formula & case & theory & work function [eV] \\
\hline
CaMgY2 & (110) film, about 8 Å thick (on the ordered crystal's own axes), with Na for the outermost Ca & EV93 & 2.9 \\